Computed values

Sc2O in I4_1/amd, (100) facet, thickness t = 10.9 Å by r2SCAN => work function φ 2.62 eV